First-principles data

| crystal | space group | case | lab value | method | remark | result |
|---|---|---|---|---|---|---|
| FeCo$_3$Ga$_2$(110) surface | P4/mmm, no. 123 | 4.0 Å film | - | PBEsol+SOC | - | work function 4.8 eV |
| Ag$_3$InGa$_3$ | P6$_3$/mmc, no. 194 | - | - | PET-OMat-S (machine-learned potential) | - | volume 21 Å³ per atom |
| MgZnSe$_2$ | P3m1, no. 156 | neutral missing Se atom (site 4 of 6), 36-atom cell, from the pure elements | - | DFT-r2SCAN | - | defect formation energy 4.4 eV |
| Sr2AsCl | R-3m | - | - | DFT-PBEsol | - | lowest optical phonon at the zone centre (negative if imaginary) 86.34 cm⁻¹ |
| TaTe$_4$I | P$\bar{1}$, no. 2 | freestanding sheet, 1 layer | - | rVV10 | - | ionization potential 5.2 eV |
| YbMn$_2$Ge$_2$ | I4/mmm, no. 139 | neutral missing Ge atom, 25-atom cell, from the pure elements | - | DFT-PBEsol | - | defect formation energy 3.1 eV |
| PtNi2Cu5 | I4/mmm | (100) surface, 9.0 Å film | - | DFT (LDA) | doubtful: it includes the strain energy of another functional's geometry | surface energy 2.6 J/m² |
| Sc3IrO | Cmcm | neutral Sc vacancy (15-fold site), 30-atom cell | - | DFT-r2SCAN | - | largest shift of a host atom 0.239 Å |
| ilmenite-type CdSnO$_3$ | - | Mn replacing Sn, 1 in 8 | undoped CdSnO3 (ilmenite, R-3): band gap 3.07 eV | DFT-PBEsol | - | computed widest gap near the Fermi level 0.790 eV; computed gap between filled and empty levels 0.790 eV |
| Hg2Zn3SeTe4 | Cm | - | - | HSEsol | - | computed widest gap near the Fermi level 0.446 eV; computed gap between filled and empty levels 0.446 eV |
| Mg5La6Ag | Cmmm | neutral La vacancy (14-fold site), 36-atom cell | - | DFT-HSE06 | - | density of states within about 0.4 eV of the Fermi level 0.861 states/eV per atom |
| Ca2ZnO3 | Cmc21 | - | - | DFT-PBEsol | - | lowest optical phonon at the zone centre (negative if imaginary) 122.7 cm⁻¹ |
| SnAsTe3 | R3m | sheet, 2 layers | - | rVV10 | - | cleavage energy 0.5 J/m² |
| La$_3$InO | R$\bar{3}$m, no. 166 | Tl replacing In, 1 in 7 | - | r2SCAN+SOC | doubtful: it includes the strain energy of another functional's geometry | substitution energy 0.2 eV |
| YPt$_2$Sn(10$\bar{1}$0) surface | P6$_3$/mmc, no. 194 | 7.8 Å film | - | HISS | - | computed band gap 0.0 eV |
| Co$_8$Cu | I4/mmm, no. 139 | - | - | SevenNet-l3i5 (machine-learned potential) | - | lowest optical phonon at the zone centre (negative if imaginary) 131.3 cm⁻¹ |